Calculated properties

We ran an optimally tuned hybrid (PBE-based) on In2AlP3 (I-4m2) and found that its optimally tuned short-range exact-exchange fraction is 24.4 % and its spread of the Wannier function used for tuning is 3.40 Å².